Computed values

With LDA, we obtain for CdHgZn2Te4 (space group P3m1) (remark: doubtful: the gap is so narrow that the bands may be crossed or inverted) a computed minimum direct band gap of 0.043 eV.